[DFT-PBEsol] ZnCd₂MgTe₄ (space group Cm): hole effective mass m_h* harmonically averaged over directions = 0.230 mₑ